When a Co_Hf center in monoclinic HfO₂ [P2₁/c] (charge +1, spin 1, about C1 symmetry, nucleus: O with 1 Co at 1.86 Å and 2 Hf at 2.08 to 2.09 Å, 1.86 Å from the atom with the most spin) is calculated with r2SCAN on HSE06 geometries (remark: a lower, rearranged state exists; the ground state is unsure; in a test radical the isotropic part was over 25% off the all-electron value), the Fermi contact hyperfine coupling a_iso of ¹⁷O is -0.93 MHz and the oxygen-17 anisotropic hyperfine constant b, defined by A∥ = a + 2b is 4.52 MHz.
When P on O's site in alpha-quartz SiO2 [P3221] (charge +1, spin 1, about C1 symmetry, nucleus: O with 2 Si at 1.61 to 1.62 Å, 3.25 Å from the atom with the most spin) is calculated with r2SCAN on HSE06 geometries (remark: the ground state is unsure; in a test radical the isotropic part was over 25% off the all-electron value), the Fermi contact hyperfine coupling a_iso of ¹⁷O is -6.33 MHz and the oxygen-17 anisotropic hyperfine constant b, defined by A∥ = a + 2b is -1.62 MHz.